First-principles data

Q: What does rev-vdW-DF2 give for TaNbN2 (space group Imm2) (+3% biaxial strain in the (001) plane)?
A: The energy relative to the unstrained cell is 45.90 meV/atom and the mean in-plane stress, positive in tension is 21.28 GPa.